Computed values

r2SCAN meta-GGA run on HfCrAg [No. 129] finished: calculated bandgap = 0.00 eV
HSE06 hybrid DFT run on MgCd2SeSTe [Cm], +3% biaxial strain in the (001) plane finished: V/N = 29.6 Å3/atom
r²SCAN+D3(BJ)-ATM run on YGaAl₂N₄ [No. 25] finished: ε(0) = 10.4
DFT (PBEsol) run on Lu₂YAlO₆ [No. 148] finished: ΔE_f = -3.36 eV atom⁻¹
PBEsol+D3(BJ) run on Cd2HgS3 [P-4m2] finished: calculated bandgap = 0.35 eV
BEEF-vdW run on La₂Ru₃Pt [No. 166] finished: V/N = 19.6 Å3/atom
WC run on AlSb [P63/mmc] finished: density of states within about 0.2 eV of the Fermi energy = 0.377 states/eV per atom, average Fermi velocity = 7.804 10⁵ m/s
DFT (PBEsol) run on PbTe [No. 194] finished: unit cell dimension a = 4.469 angstrom, lattice parameter c = 7.850 angstrom, crystal density = 8.188 g/cc, average nearest-neighbor distance = 3.242 angstrom [experiment: PbTe (Fm-3m): density = 8.16 g/cm³ (300 K)]
DFT (PBEsol) run on TaRuFeZn [No. 216] finished: calculated bandgap = 0.00 eV
SevenNet-0 (machine-learned potential) run on LiIn2AlCl6 [Fm-3m] finished: ΔE_f = -1.36 eV atom⁻¹
vdW-DF-C09 run on IrRu [No. 12] finished: V/N = 13.8 Å3/atom
PET-OMAD-S (machine-learned potential) run on Na2MgSnTe4 [P2/m] finished: G_VRH = 13.96 GPa, VRH-averaged elastic modulus E = 36.42 GPa, Hill-averaged Poisson ratio = 0.304, aggregate compressional wave velocity V_P = 3.146 km s⁻¹, transverse elastic wave velocity in the polycrystal = 1.668 km s⁻¹, θ_D from elastic constants = 180.8 K